Simulation summary

## monoclinic Ga3BP4 in Cm, #8
DFT (r2SCAN) results
mean distance from B to its 4 nearest neighbours: 2.105 Å
mean distance from Ga to its 4 nearest neighbours: 2.327 Å

## InAl2GaBAs5 in Cm
hybrid DFT (HSE06) results
mean distance from B to its 4 nearest neighbours: 2.183 Å
mean distance from Ga to its 4 nearest neighbours: 2.460 Å

## GaBP2 in Cm
DFT (r2SCAN) results
mean distance from B to its 4 nearest neighbours: 2.058 Å
mean distance from Ga to its 4 nearest neighbours: 2.289 Å

## monoclinic GaIn3BAs5 in Cm, #8
DFT (r2SCAN) results
mean distance from B to its 4 nearest neighbours: 2.205 Å
mean distance from In to its 4 nearest neighbours: 2.623 Å